DFT results

crystal	space group	theory	computed onset–gap separation (E_onset − E_gap) [eV]	absorption threshold for vertical transitions at α = 10 μm⁻¹ [eV]	α_dir(589 nm) [per μm]	photovoltaic efficiency limit of a 0.5 μm film from direct optical transitions [%]
triclinic C26H26F6N8O6Si	#2	r2SCAN+rVV10 shifted to the HSE06 gap	0.12	3.19	0.00	4.0